Computed values

a-In–Ga–Zn–O with cation ratio In:Ga:Zn = 1:1:4, Zn atom (bonded to 4 O; to 5 O without the defect; 2.28 Å from the defect) at an O vacancy (charge +2; the missing O was bonded to 1 In, 1 Ga and 2 Zn; nearest metals Zn at 2.1 Å, Zn at 2.3 Å, Ga at 2.3 Å, In at 2.6 Å and Ga at 2.9 Å) by DFT (r2SCAN) (remark: such values missed their lab check; a learned potential made the glass) => zinc-67 quadrupolar coupling C_Q 15.5 MHz, asymmetry parameter of the nuclear quadrupole interaction 0.88
monoclinic HfO<sub>2</sub>, La replacing Hf paired with Nb replacing Hf, charge +2, spin 1, about C1 symmetry, nucleus: O with 3 Hf at 2.13 to 2.16 Å, 1 O at 2.36 Å and 1 La at 2.37 Å, 2.36 Å from the atom with the most spin by r²SCAN on HSE06 geometries (remark: in a test radical the isotropic part was over 25% off the all-electron value) => ¹⁷O isotropic hyperfine coupling constant -5.10 MHz, ¹⁷O anisotropic HFCC A<sub>aniso</sub> (A∥ = A<sub>iso</sub> + 2A_aniso) -6.33 MHz
the reaction RhCl3* + H* → RhCl2* + HCl* on Rh(111) precovered with 11.9 H per nm², 1.01 nm² cell by harmonic transition-state theory on optB88-vdW//rev-vdW-DF2 (remark: the same calculation in rev-vdW-DF2 missed its lab check on clean surfaces' barriers; the barrier may be too high, as the path starts above the reactants' lowest state; the barrier may be too low, as DFT didn't follow the whole path; DFT didn't follow the whole path; may be too fast, as any rise to the separated fragments isn't counted) => log10 of the forward rate constant in s⁻¹ at 200 °C, per site at unit coverages -3.5, log10 of the forward rate constant in s⁻¹ at 300 °C, per site at unit coverages -0.6, log10 of the forward rate constant in s⁻¹ at 400 °C, per site at unit coverages 1.5
Sb on Si's site near the interface of SiO2 on Si0.75Ge0.25(001) strained to Si, 1.7 Å into the amorphous SiO2 from interface 1, at a site bonded to 4 O by HISS (remark: one site in one model; shallow levels aren't counted; includes a wider rearrangement of the stack) => stable defect charge at E<sub>F</sub> − E<sub>V</sub> = 0, with E<sub>V</sub> that of Si<sub>0.75</sub>Ge<sub>0.25</sub> 1 e, stable defect charge state at E<sub>F</sub> = E<sub>C</sub> of Si<sub>0.75</sub>Ge<sub>0.25</sub> -1 e
bare monoclinic ZrO2(-111), Cl atom (bonded to Al, and to Zr of the surface; one of 2 alike) of intact adsorbed AlCl3, coverage 0.75 per nm² by r²SCAN ΔSCF on r²SCAN+rVV10 geometries (remark: its lab check passed, but had no case like this; at best metastable, as a reacted form is lower) => Cl 2p3/2 core-level binding energy (CLBE, from the surface's pre-adsorption vacuum level, aligned to one measured peak) 204.35 eV
S replacing O near the interface of amorphous Al<sub>2</sub>O<sub>3</sub> on a single MoS<sub>2</sub> layer, 6.6 Å into the amorphous Al2O3 from interface 1, at a site bonded to 3 Al, Fermi level at the VBM of monolayer MoS2, against orthorhombic S8 and O2 molecules by HSE06+D3(BJ) (remark: one site in one model; includes a wider rearrangement of the stack; not checked against measurements) => formation energy (q = +2) 2.22 eV
zincblende BN, C replacing B paired with Si replacing B, charge +1, spin 1/2, about Cs symmetry, nucleus: B with 4 N at 1.54 to 1.60 Å, 2.59 Å from the atom with the most spin, mean of 2 alike by r²SCAN on HSE06 geometries (remark: this charge is never the stable one) => C<sub>Q</sub>(¹¹B) -0.59 MHz, integrated spin magnetization in the atom's Voronoi volume 0.010 electrons
individual Fe adatom at the Ru(0001) B-step with triangular microfacets by r²SCAN+rVV10 (remark: this method missed its lab check on metal adatoms; the program warned about an electronic state; the slab's magnetism may be an artefact) => E<sub>ads</sub> at the step foot (vs. free atom, negative = bound) -4.916 eV